Computed values

| Crystal | Space group | Case | Method | Remark | Result |
|---|---|---|---|---|---|
| InGa2TeSe2 | P3m1, no. 156 | P_Te (site 2 of 2), on 1 of 8 sublattice sites | PET-OMat-S+D3(BJ) (machine-learned potential) | - | ΔE_sub 0.6 eV |
| Ag4CuIn | P4/mmm, no. 123 | (1 1 0) slab, film 4.2 angstroms in thickness | r²SCAN+D3(BJ) | - | γ_surf 1.2 J m⁻² |
| Sc4Cu4Al4InSn3 | Immm | - | DFT (PBEsol) | - | E_form -0.4 eV/atom |
| Ti2Co2NiSi4 | P-3m1, no. 164 | Cu_Co, 12.5% Cu-doped | MS-PBEl | doubtful: the average over energy may be far from the value at the Fermi level itself, and can even change the other way | density of states within about 0.4 eV of the Fermi energy 0.431 states/eV per atom |
| TaNb5C6 | R32, no. 155 | S_C (site 3 of 3), on 1 of 12 sublattice sites | DFT-LDA | doubtful: it includes the strain energy of another functional's geometry | ΔE_sub 0.2 eV |
| W5Si3 | C2/c | Cd substituting for W (6-fold site), 1 in 20 | HISS | - | density of states within about 0.4 eV of the Fermi energy 0.394 states/eV per atom |
| Ru2Al3Ga | C2, no. 5 | - | DFT (PBEsol) | - | E_form -0.6 eV/atom |
| Mo3CoNi2Si3 | Imm2, no. 44 | (0 1 0) slab, film 4.0 angstroms in thickness | MS-B86bl | - | workfunction 4.5 eV |